Simulation summary

Q: What does HSE give for the (101) facet of Na2PdH4 (I4/mmm, tetragonal) (12.3-Å-thick slab)?
A: The IP is 5.84 eV.

Q: What does GGA-PBEsol give for the (001) surface of RbAuBr4 (P21/c) (8.7 Å film)?
A: The IP is 6.65 eV.

Q: What does r²SCAN+D3(BJ)-ATM+SOC give for the (100) surface of La3Bi2Te (Immm) (9.2 Å film)?
A: The work function Φ is 3.10 eV.

Q: What does GGA-PBEsol give for LiCu2TaSe3S (Cm, monoclinic)?
A: The mean Se–neighbor distance (4 nearest neighbors) is 2.483 Å and the mean S–neighbor distance (4 nearest neighbors) is 2.340 Å.

Q: What does GGA-PBEsol give for the (010) facet of ZrCuGa (Pnma, orthorhombic) (6.2-Å-thick slab)?
A: The work function Φ is 4.41 eV.

Q: What does HSE give for the (110) facet of ordered W0.5Mo0.5Pd2 (P4/mmm, tetragonal) (7.7-Å-thick slab)?
A: The work function Φ is 4.47 eV.

Q: What does r²SCAN give for a Cd dopant on a Sn site (Cd(Sn)) (site 1 of 8) in AuCuSn2 (P3m1, trigonal) (site fraction 1/24) (remark: doubtful)?
A: The ΔE_sub is -0.02 eV.

Q: What does rVV10 give for the neutral I self-interstitial (I(i)) in CdSn2I6 (C2/m, monoclinic) (relative to the pure elements, supercell of 27 atoms) (remark: doubtful: the cell, or its vacuum, may be too small for this result)?
A: The defect formation energy is 0.66 eV.